crystalline Si$_3$Ge (P-4m2) with 3.8×10²⁰ cm⁻³ of Sb impurities at 3.12% Ge-site occupancy, ordered alloy, neutral dopants in a periodic supercell, undoped r2SCAN lattice parameters, without SOC by LAK on r2SCAN geometries (remark: the same calculation in HSE06 missed its lab check) → m*$_e$,opt of the undoped host in the RBA at matched carrier density 0.440 m₀, rigid-band unscreened plasma energy of the pristine host at equal electron density 1.09 eV
isolated slab with 6 metal-atom layers built from bulk ferroelectric Pca21 ZrO$_2$ in the (010) orientation, biaxially strained by -3%, bare surfaces, polar axis [001] by one-shot HSE06 on r2SCAN+rVV10 orbitals and geometries (remark: not checked against measurements) → specific surface energy (mean of both faces, relative to the equally strained crystal) 1.74 J m-2, relative energy (unstrained monoclinic P21/c bulk taken as zero) 593.2 meV per cation, energy of the bulk counterpart under the same strain above the strain-free bulk P21/c phase 137.3 meV per cation
atomic H adsorbed on Rh(111) precovered with 13.9 F per nm², 1.01 nm² cell by rev-vdW-DF2 (remark: an adsorbed atom has sunk below the surface) → q$_{Bader}$(ads) -0.09 e, work function shift upon adsorption -0.01 eV, maximum harmonic vibrational wavenumber of the adsorbate 806 cm-1
amorphous In-Ga-O with In:Ga = 1:1, In atom (bonded to 6 O; 2.85 Å from the defect) at interstitial H (charge +1; as a hydroxyl; nearest metals In at 2.7 Å, Ga at 2.7 Å, In at 2.7 Å, Ga at 2.8 Å and In at 2.9 Å) by r2SCAN meta-GGA (remark: not checked against measurements; a learned potential made the glass; includes a lasting rearrangement of the glass; without the cell's charged background, about 0.2 eV higher per unit of positive charge; with the core hole its sign may differ) → In 1s binding energy shift without final-state effects, relative to the In average in the defect-free film 0.16 eV, change in the atom's initial-state In 1s binding energy on introducing the defect 0.30 eV
surface step from the adsorbed cyclopentadienyl ring to the CHCHCHCHCH adsorbate on tungsten (110) by r2SCAN+rVV10//rev-vdW-DF2 (remark: the same calculation in rev-vdW-DF2 missed its lab check) → activation barrier relative to the adsorbed reactant 0.47 eV
α-silicon nitride in No. 159, In substituting for Si (InSi), at the 6c position, 4 × N at ⟨d⟩ = 1.74 Å by r2SCAN with HSE06 band edges + a polaron self-interaction correction (remark: a charge may not be stable; the host's gap may be too narrow; this method missed its lab check) → charge-state transition level (0/−) referenced to the VBM 1.00 eV, charge-state transition level (0/−) under the CBM 5.13 eV
Sc_Hf at the 180° domain wall on (100) in polar orthorhombic Hf$_{0.5}$Zr$_{0.5}$O$_2$ (space group Pca2_1), with the tetragonal pattern reversed and the polar layers in register, cations ordered in planes that alternate along c, charge -1, defect at (0, 0, 0) of the non-polar parent's cell, one defect per 51 Å² of wall by LDA on r2SCAN+rVV10 geometries (remark: not checked against measurements; uncorrected for its images' field, which can attract the wall) → binding energy of the defect to the domain wall, positive for attraction 0.065 eV, abs(ΔE) between the two domains 0.003 eV
rutile-structured TiO$_2$, (001)-oriented film under -1% biaxial strain, space group P42/mnm, axes of the ideal rutile cell with a ≤ b, single domain, 0 K, constant strain by DFT-LDA (remark: the same calculation in r2SCAN+rVV10 missed its lab check; functionals disagree over twofold along one direction; undoped rutile TiO2 comes out much too soft) → mean static relative permittivity 193, static out-of-plane permittivity 257, static k-value in the a direction 161, b-axis static k value 161, static k value in the c direction 257
bare CoSi2(111), ending in a Si-Co-Si trilayer, Ti atom (bonded to 4 Cl, and to Co and 2 Si of the surface) of intact adsorbed TiCl4, coverage 0.91 per nm² by r2SCAN ΔSCF on r2SCAN+rVV10 geometries (remark: its lab check passed, but had no case like this; its calibration, in a metal, may not carry over; at best metastable, as a reacted form is lower; less sure for a transition metal in a compound) → Ti 2p3/2 BE (vs. E$_F$, one-point calibration to experiment) 455.33 eV
the gas-phase dissociative electron attachment e⁻ + SrH → Sr + H⁻ by r2SCAN-D4//ωB97X-D3(BJ) (remark: not checked against measurements) → thermochemical threshold E$_{th}$(0 K) 1.33 eV
the gas-phase reaction CH3C(O)CHCO → CH3C(CH)O + CO by RPBE//PBE0-D3(BJ) (remark: not checked against measurements; a ground state's spin is unsure) → ΔH$_r$(T = 298 K) 317.5 kJ/mol
Si$_2$H$_6$_ad → SiH$_3$SiH$_2$_ad + H_ad on PtSi (011) (Si-terminated, axes b < a < c) by rev-vdW-DF2 → stretched Si-H bond length in the TS geometry (bond breaking) 1.71 Å, abs(ν$_{imag}$) at the TS, rigid slab 352 cm-1, net adsorbate charge at the transition state from Bader analysis -0.17 e, change in forward activation energy on including zero-point energy -0.08 eV